DFT results

the gas-phase reaction Ru(dmbd)(CO)2 + Si(OH)(NH2)3 → RuH(OSi(NH2)3)(dmbd)(CO)2, second reactant: a molecular model of a silanol on nitride; surface modeled: silicon nitride; dmbd: 2,3-dimethylbutadiene by ωB97M-V//ωB97X-D3(BJ) (remark: not checked against measurements; part of the path wasn't followed, so the barrier may be higher) → Δ‡H at 298 K (singlet PES, referenced to separated reactants) 73.0 kJ mol⁻¹
gas-phase reaction Ta(NEtMe)5 → Ta(NHMe)(NEtMe)4 + C2H4 by PBE0-D3(BJ) (remark: not checked against measurements) → one-step activation enthalpy at 298 K 258.9 kJ mol⁻¹, S_TS − S_reactants at 298 K and 1 bar, single step -5 J/(mol K)